With r²SCAN+rVV10, we obtain for Li3Mn2Cr3Se8 [P-3m1] a net spin moment of 0.6 μB per atom.